Calculations on Ca1 I6 In2 Mg1 (Pm, monoclinic) with r2SCAN+rVV10 yield a hole effective mass (harmonic mean over directions) of 0.603 m₀.
With rev-vdW-DF2, we obtain for Hg1 S5 Zn4 (I-4m2, tetragonal) a hole effective mass (harmonic mean over directions) of 0.308 m₀.
Calculations on Ba1 K1 P1 (F-43m, cubic) with hybrid DFT (HSE06) (remark: doubtful) yield a hole effective mass (harmonic mean over directions) of 1.244 m₀.
With hybrid DFT (HSE06), we obtain for Hg1 S1 Se1 Te2 Zn3 (Cm, monoclinic) a hole effective mass (harmonic mean over directions) of 0.223 m₀ and a mixing energy relative to Hg4SSeTe2 and Zn4SSeTe2 in the I-42m structure of 3.613 meV atom⁻¹.
With DFT-PBEsol, we obtain for Al1 S2 Se1 Te1 Tl1 Zn1 (P1, triclinic) a hole effective mass (harmonic mean over directions) of 0.210 m₀, a G_VRH of 18.73 GPa, a VRH Young's modulus of 48.22 GPa, a Γ-point frequency of the computational cell's topmost phonon branch of 419.5 cm^-1, a mixing energy relative to ZnTlAlSe3Te and ZnTlAlS3Te in the P1 structure of -0.622 meV atom⁻¹ and a ν (Hill average) of 0.287.
With r2SCAN+D3(BJ)-ATM, we obtain for Cl2 F4 K1 Rb1 Ti1 (Cm, monoclinic) (remark: doubtful) a hole effective mass (harmonic mean over directions) of 4.929 m₀.
Calculations on Br5 Cl1 Pb2 Zn1 (Cm, monoclinic) with DFT (r2SCAN) yield a hole effective mass (harmonic mean over directions) of 1.091 m₀.
With DFT (r2SCAN), we obtain for Na2AcYTeS3 (Pm) (remark: doubtful) a hole effective mass (harmonic mean over directions) of 0.639 m₀.
With DFT (LDA), we obtain for Cu1 S2 Y1 (P3m1, trigonal) a hole effective mass (harmonic mean over directions) of 0.373 m₀, a G_VRH of 40.77 GPa, a VRH Young's modulus of 106.8 GPa, a single-crystal elastic constant C11 of 163.6 GPa and a single-crystal elastic constant C12 of 56.46 GPa.
With r2SCAN+rVV10, we obtain for Cd3 Se1 Te5 Zn3 (Cm, monoclinic) a hole effective mass (harmonic mean over directions) of 0.463 m₀.
Calculations on Pb3 Pt1 S7 Te1 (R3m, rhombohedral) with hybrid DFT (HSE06) (remark: doubtful) yield a hole effective mass (harmonic mean over directions) of 0.887 m₀.
With DFT (r2SCAN), we obtain for Mg3 Se4 Zn1 (Cmmm, orthorhombic) (remark: doubtful) a hole effective mass (harmonic mean over directions) of 0.589 m₀.